Calculated properties

GGA-PBEsol gives FeCo3Al4 (space group P4/mmm, No. 123) a volume of 11.3 Å³/atom. r²SCAN+rVV10 gives ScInAl2N4 (space group Cmmm, No. 65) (at 6 GPa) a volume of 10.1 Å³/atom. GGA-PBEsol predicts that Nb6Cr5Ni (space group Immm, No. 71) (-1.2% uniaxial strain along [001]) has a volume of 14.3 Å³/atom. r²SCAN gives MnFeCo20Ni2 (space group Amm2) (remark: doubtful) a volume of 10.8 Å³/atom.